## orthorhombic zirconium oxide [Ccce, No. 68], ε_biaxial = +1.5%, strain plane (110)
hybrid DFT (HSE06) results
calculated largest gap near E_F: 5.656 eV
calculated energy gap between occupied and unoccupied states: 5.656 eV
lab value: unstrained ZrO2 (phase not stated): band gap 5.8 eV (indirect)